At the r²SCAN+rVV10 level, InBi3 [Im-3m] shows a net magnetic moment μ of 0.0 Bohr magnetons per atom.
At the r²SCAN level, Rb5SnP3 [Pnma] shows a net magnetic moment μ of 0.0 Bohr magnetons per atom.
According to HSE06, w-BN [No. 186] has a net magnetic moment μ of 0.0 Bohr magnetons per atom.
According to r²SCAN, Pd5GaBr2 [I4/mmm] has a net magnetic moment μ of 0.0 Bohr magnetons per atom.
At the r²SCAN+rVV10 level, orthorhombic ordered CaSn0.5Ge0.5Te2 [No. 65] shows a net magnetic moment μ of 0.0 Bohr magnetons per atom.
At the revTPSS level, YZnGa [P63mc] shows a net magnetic moment μ of 0.0 Bohr magnetons per atom.
According to r²SCAN, BiScTe2 [R-3m] has a net magnetic moment μ of 0.0 Bohr magnetons per atom.
At the r²SCAN+rVV10 level, rhombohedral B6HfTi2 [No. 166] shows a net magnetic moment μ of 0.0 Bohr magnetons per atom.